compound & system & theory & remark & segregation energy of In from the film's middle, negative if favorable [eV per In] \\
\hline
free-standing ZrO$_2$ slab (parent phase: monoclinic P21/c, orientation: (001), cation layers: 6) & 2×1 cell, bare, doped with 2 In for Zr and 1 O vacancy per 54 Å² cell, dopants in the outermost cation layer & one-shot HSE06 on r2SCAN+rVV10 orbitals and geometries & the same calculation in r2SCAN+rVV10 missed its lab check; the doped film is only metastable with the dopants in the middle & -0.820 \\
C2/m β-Ga$_2$O$_3$ as a free-standing (100) film of 6 cation layers & indexed on a 12.2 × 3.0 × 5.8 Å cell, 2×1 cell, bare, doped with 1 In for Ga per 35 Å² cell, dopants in the second cation layer & one-shot HSE06 on r2SCAN+rVV10 orbitals and geometries & the same calculation in r2SCAN+rVV10 missed its lab check & -0.069 \\